First-principles data

Q: What does r2SCAN give for an In atom (bonded to 5 O; 2.61 Å from the defect) at interstitial H (charge +1; as a hydroxyl; nearest metals Zn at 2.3 Å, Ga at 2.5 Å, In at 2.6 Å, In at 3.4 Å and In at 3.4 Å) in In-Ga-Zn oxide (amorphous, 4:1:1 metal atomic ratio) (remark: not checked against measurements; a learned potential made the glass; includes a lasting rearrangement of the glass; without the cell's charged background, about 0.2 eV higher per unit of positive charge; with the core hole its sign may differ)?
A: The initial-state In 1s binding-energy shift (relative to its element's mean in the defect-free film) is 0.10 eV and the initial-state In 1s binding-energy shift (relative to the same atom without the defect) is 0.11 eV.